Computed values

At the r²SCAN level, Cl at an interstitial site (Cl_i) in alpha-BeO (remark: the guest may have taken a host atom's site) shows a shortest Cl–Be bond length, q = +1 of 1.96 angstrom and a shortest Cl–Be bond length, q = -1 of 1.88 angstrom.